VFe4Au [F-43m], Hf_V center, 1 in 4 by DFT (LDA) (remark: doubtful) => DOS within ~0.4 eV of E_F 0.886 states/eV per atom, degree of spin polarisation around E_F -6.75 %, total magnetic moment per cell 23.23 μB, maximum site-projected spin moment 1.657 μB
Ba2AgCu [P-1] by r2SCAN+SOC => DOS within ~0.4 eV of E_F 0.714 states/eV per atom
V6IrAl [Pm-3], neutral Ir_Al center, 32-atom cell by DFT-r2SCAN => DOS within ~0.4 eV of E_F 0.875 states/eV per atom
YPt6B2 [P6/mmm] by DFT-HSE06 => DOS within ~0.4 eV of E_F 0.249 states/eV per atom